DFT results

Mg2ZnCd2HgTe6 (space group Cm) | PET-OMat-S+D3(BJ) (machine-learned potential) | incompressibility 40 GPa